K2AgTaS4 (potassium silver tantalum sulfide) (Fddd, no. 70)
functional: DFT (LDA)
remark: doubtful: it includes the strain energy of another functional's geometry
E_form: -1.14 eV per atom

In3Ga3AlBN8 (Cm, no. 8)
functional: DFT (LDA)
mh* (harmonic average over directions): 0.323 m₀

VNbO4 (vanadium niobium oxide) (Imm2, no. 44)
functional: DFT-PBEsol
E_form: -2.50 eV per atom

intermetallic YNb2V4Sn6 (C222, no. 21)
functional: DFT (LDA)
remark: doubtful: it includes the strain energy of another functional's geometry
enthalpy of mixing ΔH_mix from the P6/mmm end members YNb6Sn6 and YV6Sn6: 18.49 meV per atom

intermetallic FeCoNi (I4mm, no. 107), zinc at the nickel position, 20% Zn
functional: DFT-PBEsol
near-Fermi-level density of states (DOS, window half-width ≈ 0.4 eV): 1.127 states/eV per atom
spin polarisation in the vicinity of the Fermi level: -48.41 %
total spin moment ms of the cell: 22.23 μ_B
largest atomic spin magnetic moment: 2.437 μ_B

Cu3P (P-3c1), neutral Cu vacancy (next to 9 Cu and 3 P), 24-atom cell
functional: DFT-PBE
near-Fermi-level density of states (DOS, window half-width ≈ 0.4 eV): 0.190 states/eV per atom

Pd6SiGe2 (P-6, no. 174)
functional: PET-OMat-S (machine-learned potential)
cell volume per atom: 15.1 Å³/atom

In3P2As (Imm2, no. 44), (010) surface, 6.3 Å film
functional: DFT (LDA)
ionisation energy: 5.23 eV

NbSiC2 (R3m), neutral O interstitial, 28-atom cell
functional: DFT (r2SCAN)
maximum host-atom displacement: 0.517 angstrom

MnP-type platinum silicide, (001) surface, 9.0 Å film
functional: PET-OMAD-S (machine-learned potential)
surface formation energy: 1.68 J/m^2

alpha-PbO2-type titania, (100) surface, 9.2 Å film
functional: DFT (LDA)
E_vac − E_CBM: 5.56 eV
lab value: TiO2 (phase not stated): electron affinity = 4.1 eV (from conduction band minimum versus vacuum)

IrSbS (Pmn2_1, no. 31), (100) surface, 9.6 Å film
functional: DFT (LDA)
WF: 5.29 eV